Calculated properties

Formula & System & Method & Remark & Result \\
\hline
the aqueous equilibrium [Cd(C2H6O7P2)(H2O)4] ⇌ [Cd(C2H5O7P2)(H2O)4]⁻ + H⁺ & ligand, in any protonation state: 1-hydroxyethane-1,1-diphosphonate & ωB97M-V/C-PCM//B3LYP-D4 with no outer waters and a literature proton hydration energy & the same calculation in ωB97M-V/SMD missed its lab check & pK_a at 25 °C 7.5 \\
deprotonation of [Sc(C2HO4)(H2O)5]²⁺ in water to give [Sc(C2O4)(H2O)5]⁺ and H⁺ & ligand, in any protonation state: oxalate & ωB97M-V/SMD//B3LYP-D4 with no outer waters and a literature proton hydration energy & this method missed its lab check; the method's mean absolute error on like measurements is 4.1 log units & pK_a at 25 °C -6.1; standard reaction Gibbs energy at 25 °C -34.6 kJ/mol \\
acid dissociation [Au(C2H4NO2)(H2O)] ⇌ [Au(C2H4NO2)(OH)]⁻ + H⁺ in water & ligand, in any protonation state: glycinate & ωB97M-V/SMD//B3LYP-D4 with 12 explicit outer waters plus a DLPNO-CCSD(T) correction found without them & the same calculation in ωB97M-V/SMD missed its lab check; the method's mean absolute error on like measurements is 1.9 log units & pK_a at 25 °C 5.0 \\